At the HSE06+D3 level, TeSO4 (space group #15) (at 8 GPa) shows a volume of 14 Å³/atom.